SevenNet-0 (machine-learned potential) predicts that a Hf2 N3 Y2(001) slab (space group C2/m) (16.4 Å slab) has a surface formation energy of 0.93 J m⁻².